First-principles data

LaPdNiGe2(100) (space group #129), 8.4 Å slab / SOGGA / N(E) within ~0.2 eV of EF 0.477 states/eV per atom